formula	case	functional	isotropic ¹⁴N hyperfine coupling a [MHz]	axial ¹⁴N hyperfine coupling b (A∥ = a + 2b) [MHz]	quadrupole coupling eQVzz/h of ¹⁴N [MHz]	net spin on the atom (in its Voronoi cell) [electrons]
wurtzite AlN	silicon–vacancy defect pair (SiAl–VAl), charge -1, spin 1/2, about C1 symmetry, nucleus: N with 4 Al at 1.89 to 1.90 Å, 2.9 Å from the atom with the most spin	PBEsol on HSE06 geometries	3.07	1.93	0.06	0.036